DFT results

Formula & Symmetry & System & Functional & Remark & Result \\
\hline
Ir3ZrB4 & P6_3/m, no. 176 & - & AM05 & - & electronic density of states near the Fermi level (within about 0.4 eV) 0.268 states/eV per atom \\
Sn3Pd2Y3 & P31m, no. 157 & Pd-site Cd, 1 of 6 replaced & DFT-HSE06 & doubtful: the cells may differ in a second way, such as a distortion that only some of them made, so their differences needn't come from the stated change & electronic density of states near the Fermi level (within about 0.4 eV) 0.369 states/eV per atom \\
LaSrSi4 & I-4m2, no. 119 & Sr-site Ba, 1 of 9 replaced & DFT-PBEsol & - & electronic density of states near the Fermi level (within about 0.4 eV) 0.365 states/eV per atom \\
L12 SnPt3 & - & - & WC & - & electronic density of states near the Fermi level (within about 0.4 eV) 0.336 states/eV per atom \\
FeV3Sc4O12 & P-1, no. 2 & - & GAM & - & electronic density of states near the Fermi level (within about 0.4 eV) 0.609 states/eV per atom; spin polarization P close to the Fermi level 45.36 %; largest atomic spin magnetic moment 3.787 μB \\
CaY2ZrP4 & P2/m & neutral Y vacancy (site 1 of 2), 32-atom cell & DFT-PBEsol & - & electronic density of states near the Fermi level (within about 0.4 eV) 0.354 states/eV per atom \\
CuAl2-type In2Ag & - & In-site Ir, 1 of 16 replaced & r2SCAN+SOC & - & electronic density of states near the Fermi level (within about 0.4 eV) 0.373 states/eV per atom \\
VNbGe2Sb2 & P4mm, no. 99 & Nb-site Ti, 1 of 4 replaced & DFT (LDA) & - & electronic density of states near the Fermi level (within about 0.4 eV) 0.402 states/eV per atom \\
Sr3MgIn2 & P2/m & - & HSE03 & - & electronic density of states near the Fermi level (within about 0.4 eV) 0.611 states/eV per atom \\
CoFeLaB2 & I-4m2, no. 119 & - & HISS & doubtful: the average over energy may be far from the value at the Fermi level itself, and can even change the other way & electronic density of states near the Fermi level (within about 0.4 eV) 0.232 states/eV per atom \\
CrFe2Al & P4/mmm & - & r2SCAN+rVV10 & - & electronic density of states near the Fermi level (within about 0.4 eV) 0.701 states/eV per atom; spin polarization P close to the Fermi level 77.81 %; largest atomic spin magnetic moment 1.400 μB \\
Si6C & R3m, no. 160 & C-site Ge (site 1 of 2), 1 of 8 replaced & r2SCAN+SOC & - & electronic density of states near the Fermi level (within about 0.4 eV) 0.063 states/eV per atom \\